Compound & Space group & Functional & Remark & Result \\
\hline
CsKPb₂O₃ & C2 & LDA & - & harmonic mean of the directional hole effective masses 0.324 m0; ΔE_mix vs. I213 K₂Pb₂O₃ and I213 Cs₂Pb₂O₃ 16.83 meV per atom \\
V₂Co₃Al & P4/mmm & AM05 & - & magnetic moment per atom 0.63 μB per atom \\
Cu₂TeI₃Br₃ & P1 & r2SCAN+rVV10 & - & volume per atom 31.4 Å³ per atom \\
CdIrNiPb & F4̄3m & r²SCAN & without LO-TO splitting & highest phonon wavenumber at q = 0 (without LO–TO splitting) 151 1/cm \\